DFT results

## β-gallium oxide, S–H defect pair (S<sub>O</sub>–H<sub>i</sub>), on the O site with 3 Ga neighbours at a mean 1.91 Å, net spin 0 μB at charge +3 and 1 μB at charge +2
HISS results
remark: one charge is never the lowest (negative U); the pair isn't bound at some charges
mass-weighted displacement ΔQ between the charge states (+3/+2): 6.13 amu^½ Å
largest displacement of an atom between the charge states (+3/+2): 0.87 Å

## aluminum nitride, Zn–H defect pair (Zn<sub>Al</sub>–H<sub>i</sub>), net spin 1 μB at charge +1 and 0 μB at charge 0
HISS results
mass-weighted displacement ΔQ between the charge states (+1/0): 1.67 amu^½ Å
largest displacement of an atom between the charge states (+1/0): 0.16 Å

## α-alumina, Si–H defect pair (Si<sub>Al</sub>–H<sub>i</sub>), net spin 1 μB at charge +1 and 0 μB at charge 0, in a metastable form at charge 0
r2SCAN results
remark: one charge is never the lowest (negative U)
mass-weighted displacement ΔQ between the charge states (+1/0): 2.52 amu^½ Å
largest displacement of an atom between the charge states (+1/0): 0.28 Å

## 4H-silicon carbide, O–vacancy defect pair (OC–VC), on the hexagonal site of C and the quasi-cubic site of C, net spin 1 μB at charge +1 and 0 μB at charge 0
r2SCAN results
mass-weighted displacement ΔQ between the charge states (+1/0): 1.25 amu^½ Å
largest displacement of an atom between the charge states (+1/0): 0.19 Å

## C [Fd-3m], W on C's site, net spin 2 μB at charge 0 and 1 μB at charge -1
DD-r²SCAN results
mass-weighted displacement ΔQ between the charge states (0/-1): 0.19 amu^½ Å
largest displacement of an atom between the charge states (0/-1): 0.01 Å

## tetragonal strontium titanate, substitutional Os on the Ti site (OsTi), net spin 2 μB at charge +2 and 3 μB at charge +1
HISS results
remark: depends on the cell's size; may include a distortion of the host itself
mass-weighted displacement ΔQ between the charge states (+2/+1): 1.48 amu^½ Å
largest displacement of an atom between the charge states (+2/+1): 0.08 Å

## Si2N2O [Cmc21], Bi on Si's site, net spin 1 μB at charge -2 and 0 μB at charge -3, in a metastable form at charge -2
r2SCAN results
remark: it has rearranged away from the named sites; one charge is never the lowest (negative U); the same atoms are lower as another defect
mass-weighted displacement ΔQ between the charge states (-2/-3): 16.27 amu^½ Å
largest displacement of an atom between the charge states (-2/-3): 1.01 Å

## nitrogen on the oxygen site near the interface of a-Al<sub>2</sub>O<sub>3</sub> on a-InGaZnO<sub>4</sub>, 0.4 Å into the amorphous Al2O3 from interface 2, at a site bonded to 2 Al + 2 In
HSE06 results
remark: one site in one model; includes a wider rearrangement of the stack; this method missed its lab check; includes rebonding
mass-weighted displacement ΔQ between the charge states (+2/-1): 20.9 amu^½ Å

## zinc-blende CdTe [F-43m], Cu on Cd's site, net spin 1 μB at charge 0 and 0 μB at charge -1
DD-r²SCAN results
mass-weighted displacement ΔQ between the charge states (0/-1): 3.09 amu^½ Å
largest displacement of an atom between the charge states (0/-1): 0.08 Å

## beta-silicon nitride, C–Ti defect pair (CSi–TiSi), net spin 1 μB at charge -1 and 0 μB at charge -2, in a metastable form at charge -1
HISS results
remark: the spin is unsure
mass-weighted displacement ΔQ between the charge states (-1/-2): 4.50 amu^½ Å
largest displacement of an atom between the charge states (-1/-2): 0.85 Å

## zinc-blende ZnS [F-43m], N on S's site, net spin 0 μB at charge +1 and 1 μB at charge 0
DD-r²SCAN results
remark: it has rearranged away from the named sites
mass-weighted displacement ΔQ between the charge states (+1/0): 10.37 amu^½ Å
largest displacement of an atom between the charge states (+1/0): 1.00 Å

## tetragonal germanium dioxide, vacancy on the O sublattice (VO), net spin 0 μB at charge +2 and 1 μB at charge +1
DD-r²SCAN results
remark: one charge is never the lowest (negative U)
mass-weighted displacement ΔQ between the charge states (+2/+1): 2.35 amu^½ Å
largest displacement of an atom between the charge states (+2/+1): 0.24 Å

## α-quartz silica [P3<sub>2</sub>21], S–Zr defect pair (SO–ZrSi), net spin 1 μB at charge +3 and 0 μB at charge +2, in a metastable form at charge +3
DD-r²SCAN results
remark: it has rearranged away from the named sites; an unsure charge correction
mass-weighted displacement ΔQ between the charge states (+3/+2): 2.87 amu^½ Å
largest displacement of an atom between the charge states (+3/+2): 0.26 Å

## cubic Sc2O3 [Ia-3], Zr on Sc's site, on the Sc site with 6 O neighbours at a mean 2.12 Å, net spin 0 μB at charge +1 and 1 μB at charge 0
r2SCAN results
remark: one charge is never the lowest (negative U)
mass-weighted displacement ΔQ between the charge states (+1/0): 2.24 amu^½ Å
largest displacement of an atom between the charge states (+1/0): 0.15 Å

## ordered Hf<sub>0.5</sub>Zr<sub>0.5</sub>O<sub>2</sub> [Pc], interstitial N (N<sub>i</sub>), net spin 1 μB at charge +2 and 0 μB at charge +1, in a metastable form at charge +1
HSE06 results
mass-weighted displacement ΔQ between the charge states (+2/+1): 2.66 amu^½ Å
largest displacement of an atom between the charge states (+2/+1): 0.25 Å

## a-HfO<sub>2</sub>/a-In<sub>2</sub>O<sub>3</sub> interface with a nearby oxygen vacancy, 5.0 Å into the amorphous In2O3 from interface 1, at a site bonded to 4 In
HSE06 results
remark: one site in one model; one charge is only metastable; the defect moves or rebonds away from this site; not converged with the cell's size; a lower structure may be missing; this method missed its lab check; includes rebonding
mass-weighted displacement ΔQ between the charge states (+2/0): 29.5 amu^½ Å

## phosphorus vacancy in the vicinity of the interface between a pseudomorphic In<sub>0.5</sub>Ga<sub>0.5</sub>P layer and GaAs(001), 6.3 Å into the In0.5Ga0.5P from interface 1, at a site bonded to 2 Ga + 2 In
HSE06 results
remark: one site in one model; this method missed its lab check; includes rebonding
mass-weighted displacement ΔQ between the charge states (+1/-1): 13.4 amu^½ Å

## rutile TiO2 [P42/mnm], Zn on Ti's site, net spin 1 μB at charge -1 and 0 μB at charge -2
HISS results
remark: one charge is never the lowest (negative U); depends on the cell's size
mass-weighted displacement ΔQ between the charge states (-1/-2): 3.12 amu^½ Å
largest displacement of an atom between the charge states (-1/-2): 0.27 Å

## silicon, Zn–Cu defect pair (Zn<sub>Si</sub>–Cu<sub>i</sub>), net spin 1 μB at charge 0 and 0 μB at charge -1
r2SCAN results
mass-weighted displacement ΔQ between the charge states (0/-1): 0.97 amu^½ Å
largest displacement of an atom between the charge states (0/-1): 0.06 Å

## interface-adjacent O vacancy for o-Hf<sub>0.5</sub>Zr<sub>0.5</sub>O<sub>2</sub>(100) on a-Al<sub>2</sub>O<sub>3</sub>, 0.1 Å into the orthorhombic Hf0.5Zr0.5O2 from interface 2, at a site bonded to 1 Al + 1 Hf + 1 Zr
HSE06 results
remark: one site in one model; this method missed its lab check; includes rebonding
mass-weighted displacement ΔQ between the charge states (+2/0): 11.3 amu^½ Å

## rhombohedral perovskite lanthanum aluminate, substitutional N on the O site (NO), net spin 1 μB at charge +4 and 0 μB at charge +3
r2SCAN results
remark: it has rearranged away from the named sites; one charge would lose its carrier to a band
mass-weighted displacement ΔQ between the charge states (+4/+3): 2.68 amu^½ Å
largest displacement of an atom between the charge states (+4/+3): 0.20 Å

## monoclinic ZrO2 [P21/c], As on O's site, on the O site with 3 Zr neighbours at a mean 2.09 Å, net spin 1 μB at charge +2 and 0 μB at charge +1
DD-r²SCAN results
remark: it has rearranged away from the named sites; one charge is never the lowest (negative U)
mass-weighted displacement ΔQ between the charge states (+2/+1): 4.28 amu^½ Å
largest displacement of an atom between the charge states (+2/+1): 0.36 Å

## CuAu-I ordered In<sub>0.5</sub>Ga<sub>0.5</sub>As [P-4m2], substitutional Fe on the Ga site (FeGa), net spin 5 μB at charge 0 and 4 μB at charge -1
HSE06 results
mass-weighted displacement ΔQ between the charge states (0/-1): 1.37 amu^½ Å
largest displacement of an atom between the charge states (0/-1): 0.03 Å

## a Mo vacancy near the interface of h-BN on monolayer MoS2, 3.1 Å into the monolayer MoS2 from interface 2, at a site bonded to 6 S
HSE06+D3(BJ) results
remark: one site in one model; includes a wider rearrangement of the stack; the carrier is trapped on other atoms nearby; not converged with the cell's size; a broken-symmetry spin state; this method missed its lab check
mass-weighted displacement ΔQ between the charge states (-1/-2): 1.8 amu^½ Å

## near-interface H_i at the GaN(0001)/Al<sub>2</sub>SiO<sub>5</sub> interface, 2.8 Å into the amorphous Al2SiO5 from interface 2, the N face, (000-1), of GaN against Al2SiO5, bonded to 1 O at charge +1, bonded to 1 Al at charge -1
HSE06 results
remark: one site in one model; a metastable level; this method missed its lab check; includes rebonding
mass-weighted displacement ΔQ between the charge states (0/-1): 7.0 amu^½ Å

## phosphorus vacancy in the vicinity of the interface between a pseudomorphic In<sub>0.5</sub>Ga<sub>0.5</sub>As layer and InP(001), 8.2 Å into the InP from interface 1, at a site bonded to 4 In
HSE06 results
remark: one site in one model; one charge is only metastable; this method missed its lab check; includes rebonding
mass-weighted displacement ΔQ between the charge states (+1/-1): 17.5 amu^½ Å

## gallium arsenide, Be–vacancy defect pair (BeGa–VAs), net spin 1 μB at charge -1 and 0 μB at charge -2
DD-r²SCAN results
remark: one charge is never the lowest (negative U); the pair isn't bound at some charges
mass-weighted displacement ΔQ between the charge states (-1/-2): 8.50 amu^½ Å
largest displacement of an atom between the charge states (-1/-2): 0.75 Å

## zircon-type ZrSiO<sub>4</sub>, vacancy on the Si sublattice (VSi), net spin 0 μB at charge -2 and 1 μB at charge -3, in a metastable form at charge -3
HSE06 results
remark: one charge is never the lowest (negative U)
mass-weighted displacement ΔQ between the charge states (-2/-3): 2.35 amu^½ Å
largest displacement of an atom between the charge states (-2/-3): 0.15 Å

## magnesium oxide, substitutional Co on the Mg site (CoMg), net spin 2 μB at charge +1 and 3 μB at charge 0, in a metastable form at charge +1
DD-r²SCAN results
remark: a lower electronic state was found
mass-weighted displacement ΔQ between the charge states (+1/0): 1.54 amu^½ Å
largest displacement of an atom between the charge states (+1/0): 0.17 Å

## gallium phosphide, substitutional Ta on the Ga site (TaGa), net spin 2 μB at charge 0 and 1 μB at charge -1
r2SCAN results
remark: the spin is unsure
mass-weighted displacement ΔQ between the charge states (0/-1): 0.91 amu^½ Å
largest displacement of an atom between the charge states (0/-1): 0.05 Å

## Ga vacancy near the interface of a SiO<sub>2</sub> layer on a GaN(1-100) substrate, 1.5 Å into the GaN from interface 2, at a site bonded to 4 N
HSE06 results
remark: one site in one model; the defect moves or rebonds away from this site; this method missed its lab check
mass-weighted displacement ΔQ between the charge states (+3/+1): 8.4 amu^½ Å

## germanium, As–P defect pair (AsGe–PGe), net spin 0 μB at charge +2 and 1 μB at charge +1
HISS results
remark: the pair isn't bound at some charges
mass-weighted displacement ΔQ between the charge states (+2/+1): 3.27 amu^½ Å
largest displacement of an atom between the charge states (+2/+1): 0.23 Å